Simulation summary

MACE-MPA-0 (machine-learned potential) predicts that rhombohedral CaGe$_8$Mg$_3$ (space group R$\bar{3}$m) has a softest optical mode frequency at q = 0 (negative if unstable) of 66.83 1/cm.

SG4 predicts that B2AsN (space group P-4m2) (+1.5% biaxial strain in the (001) plane, other dimensions held) has a softest optical mode frequency at q = 0 (negative if unstable) of 298.0 1/cm.

HSE06 predicts that monoclinic CdHg$_2$S$_5$SeZn$_3$ (space group Cm) (at the lattice parameters of MgZn$_3$Hg$_2$S$_5$Se) has a softest optical mode frequency at q = 0 (negative if unstable) of 20.58 1/cm.

PBEsol predicts that Heusler AlCu$_2$Hf (space group Fm$\bar{3}$m) has a softest optical mode frequency at q = 0 (negative if unstable) of 141.5 1/cm, an e-ph coupling constant of 0.329 and a 300 K electron mean free path of 8.812 nm.

PBEsol predicts that tetragonal AlAs$_2$B (space group P$\bar{4}$m2) (-1.5% isotropic strain within the (001) plane) has a softest optical mode frequency at q = 0 (negative if unstable) of 67.01 1/cm.

PBEsol gives orthorhombic MnO$_3$Sr$_2$ (space group Immm) (+1% [010] uniaxial strain) a softest optical mode frequency at q = 0 (negative if unstable) of 125.6 1/cm.

HSEsol predicts that tetragonal Nb$_2$Pd (space group P4/nmm) has a softest optical mode frequency at q = 0 (negative if unstable) of 64.99 1/cm.

PBEsol gives Ca2MgSe3 (space group P-3m1) a softest optical mode frequency at q = 0 (negative if unstable) of 91.61 1/cm, an average high-frequency dielectric constant of 6.131, an average lattice thermal conductivity at 300 K of 6.436 W/m·K, a lattice thermal conductivity perpendicular to the c axis at 300 K of 6.067 W/m·K, a lattice thermal conductivity parallel to c (300 K) of 7.174 W/m·K and a directionally averaged lattice thermal conductivity at 300 K without isotope scattering of 6.726 W/m·K.

N12 gives cubic GaHfRhRu (space group F$\bar{4}$3m) a softest optical mode frequency at q = 0 (negative if unstable) of 168.5 1/cm.

r2SCAN gives rhombohedral HgP$_2$Rb$_4$ (space group R$\bar{3}$m) a softest optical mode frequency at q = 0 (negative if unstable) of 38.57 1/cm.

PET-OMat-S (machine-learned potential) predicts that KNaZn2P2 (space group P-3m1) has a softest optical mode frequency at q = 0 (negative if unstable) of 58.01 1/cm.

Stillinger-Weber (force field) predicts that Hg3CdSe2Te2 (space group Pmm2) has a softest optical mode frequency at q = 0 (negative if unstable) of 42.31 1/cm.

PBEsol gives monoclinic C$_5$V$_6$ (space group C2/m) a softest optical mode frequency at q = 0 (negative if unstable) of 245.8 1/cm.

PET-OMat-S (machine-learned potential) gives triclinic FeN$_4$ (space group P$\bar{1}$) ((001) biaxial strain, ε$_∥$ = -3%, ε$_⊥$ = 0) a softest optical mode frequency at q = 0 (negative if unstable) of 397.3 1/cm.

r2SCAN predicts that rhombohedral S$_3$SeTeZn$_5$ (space group R3m) ((10$\bar{1}$0) biaxial strain, ε$_∥$ = +3%, ε$_⊥$ = 0) has a softest optical mode frequency at q = 0 (negative if unstable) of 38.65 1/cm.

PBEsol predicts that Ni4N (space group Pm-3m) has a softest optical mode frequency at q = 0 (negative if unstable) of 129.6 1/cm.